formula & system & method & remark & result \\
\hline
β-Si$_3$N$_4$(0001) (6.0 NH$_2$/nm², 6.0 NH/nm²) & N atom (in AlClH2N; bonded to 2 H and Al; accepting an H bond from N, donating an H bond to N) of the adsorbed product of the step N-AlMeCl* + NH3 → N-AlCl(NH2)* + CH4 (earlier: AlMe2Cl monomer binds at N-H and loses Me as CH4), surface coverage 0.67 nm⁻² & HSE06 ΔSCF on r²SCAN+rVV10 geometries & its lab check passed, but had no case like this; the product may have lower forms & N 1s binding energy (referenced to the vacuum level of the adsorbate-free surface, calibrated to one measured line) 400.96 eV; XPS chemical shift of N 1s from the substrate component 0.52 eV \\
α-cristobalite SiO$_2$(101) surface with 4.9 single silanol groups per nm² & N atom (in C6H18N3Si; bonded to 2 C and Si; accepting an H bond from O) of the adsorbed product of the step O-H* + SiH(NMe2)3 → O-Si(NMe2)3* + H2, surface coverage 0.61 nm⁻² & PBEsol ΔSCF on r²SCAN+rVV10 geometries & its lab check passed, but had no case like this; the product may have lower forms & N 1s binding energy (referenced to the vacuum level of the adsorbate-free surface, calibrated to one measured line) 404.47 eV \\